WVN (space group Cm) was studied in r²SCAN, where its average of the 3 shortest interatomic distances from the V site equals 2.017 angstrom.